## ordered CuGaTe0.5Se1.5 in #5
r²SCAN shifted to the HSE06 gap results
refractive index at long wavelengths: 2.96
electronic permittivity: 8.75
refractive index at 589 nm: 3.38
birefringence at long wavelengths: 0.024
birefringence at 589 nm: 0.076
onset of direct absorption at 1 per μm: 1.38 eV

## La2(HPO3)3·2H2O in P-1
r²SCAN shifted to the HSE06 gap results
refractive index at long wavelengths: 1.63
electronic permittivity: 2.65
refractive index at 589 nm: 1.64
birefringence at long wavelengths: 0.026
birefringence at 589 nm: 0.026
Abbe number: 72